DFT results

r2SCAN+rVV10 predicts that the etch step (*O)2SiF2 + CF3(g) → (*O)SiF2• + *OCF3 (CF3• breaking the Si-O back bond, from the O side; once the site has reacted with 1 HF) on α-cristobalite SiO2(101) with 4.9 F per nm² (1.63 nm² cell) (remark: other bonds change too) has a theoretical gap of the thin slab with its surface states (at the transition state) of 2.62 eV.

HSE06-D3(BJ)//r2SCAN+rVV10 gives the etch step NF3(g) → F (on 1 Si) + NF2 (on 1 Ge) (NF3 breaking its N-F bond) on clean Si₀.₅Ge₀.₅(100) p(2×2) with asymmetric dimers (1.22 nm² cell) (remark: its k-points omit Γ, so the gap may be too wide; one random arrangement of the alloy) a theoretical gap of the thin slab with its surface states (before the step) of 0.92 eV, a highest occupied level of the slab (before the step, relative to vacuum) of -5.42 eV, a lowest unoccupied level of the slab (before the step, relative to vacuum) of -4.51 eV, a theoretical gap of the thin slab with its surface states (at the transition state) of 0.94 eV and a theoretical gap of the thin slab with its surface states (with the products adsorbed) of 0.80 eV.

HSE06-D3(BJ)//r2SCAN+rVV10 gives the etch step *GaF + HF(g) → *GaF-F + H (on 1 N) (HF splitting its H-F bond) on GaN(10-10), with one F on each top Ga and one H on each top N (0.99 nm² cell) (remark: the saddle covers only a later part of the step) a theoretical gap of the thin slab with its surface states (at the transition state) of 3.85 eV.

HSE06-D3(BJ)//r2SCAN+rVV10 gives the reaction N-H* + In(NMe2)3 → N-In(NMe2)2* + HNMe2 (first ligand exchange) on (0001)-oriented beta-Si₃N₄ with surface concentrations of 6.0 NH₂/nm2 and 6.0 NH/nm2 (1.50 nm² cell) a theoretical gap of the thin slab with its surface states (before the step) of 4.14 eV, a highest occupied level of the slab (before the step, relative to vacuum) of -4.87 eV, a lowest unoccupied level of the slab (before the step, relative to vacuum) of -0.73 eV, a theoretical gap of the thin slab with its surface states (at the transition state) of 4.12 eV, a theoretical gap of the thin slab with its surface states (after the step, with any gaseous product gone) of 3.87 eV and a highest occupied level of the slab (after the step, with any gaseous product gone, relative to vacuum) of -4.89 eV.

HSE06-D3(BJ)//r2SCAN+rVV10 predicts that the etch step (*Ge)Ge(OH)3 + H2O(g) → *GeH + Ge(OH)4(g) (H2O breaking the last Ge-Ge back bond; once the site has reacted with 2 H2O) on H-Ge(100) surface (2×1, 1 H on each dimer atom) (1.28 nm² cell) (remark: its k-points omit Γ, so the gap may be too wide) has a theoretical gap of the thin slab with its surface states (before the step) of 1.86 eV, a highest occupied level of the slab (before the step, relative to vacuum) of -5.09 eV, a lowest unoccupied level of the slab (before the step, relative to vacuum) of -3.23 eV and a theoretical gap of the thin slab with its surface states (at the transition state) of 1.71 eV.

HSE06-D3(BJ)//r2SCAN+rVV10 gives the etch step (*Si)(*SiH)2SiH + F2(g) → (*Si)(*SiH)SiHF + *SiHF (F2 breaking the Si-Si chain bond) on Si(110) surface with each topmost Si atom bonded to one H atom (1.25 nm² cell) (remark: its k-points omit Γ, so the gap may be too wide) a theoretical gap of the thin slab with its surface states (before the step) of 2.51 eV, a highest occupied level of the slab (before the step, relative to vacuum) of -5.54 eV and a lowest unoccupied level of the slab (before the step, relative to vacuum) of -3.03 eV.

r2SCAN+rVV10 predicts that the etch step SF4(g) → F (on 1 Al) + SF3 (on 1 O) (SF4 breaking its S-F bond) on amorphous Al₂O₃ (bare surface) (1.11 nm² cell) (remark: one patch of a glass that a learned potential made) has a theoretical gap of the thin slab with its surface states (before the step) of 4.30 eV and a theoretical gap of the thin slab with its surface states (with the products adsorbed) of 4.13 eV.